Computed values

With r²SCAN, we obtain for a dilute Pb solute in Hf6CN5 [C2/m] a heat of solution of Pb of 5.16 eV, a heat of solution of Pb at saturation of 5.16 eV and a change of volume by one atom of Pb of 10.4 Å³.
Calculations on a dilute Pb solute in Fe3Ir4 [I4/mmm] with r²SCAN yield a heat of solution of Pb of 1.25 eV, a heat of solution of Pb at saturation of 1.25 eV and a change of volume by one atom of Pb of 8.8 Å³.